DFT results

When the band of the antisymmetric deformation of CH3 bonded to O (6 modes per cell) at the reacting site before the step O-Hf(OMe)3* → O-HfH(OMe)2* + H2C=O (earlier: Hf(OMe)4 monomer binds at O-H and loses OMe as MeOH) on (101) surface of α-cristobalite SiO2 with 4.9 Q³ silanols/nm² (1.6 nm² cell) is calculated with DFT-PBEsol (remark: not checked against measurements), the IR intensity per cell with the field normal to the surface is 6.4 km/mol.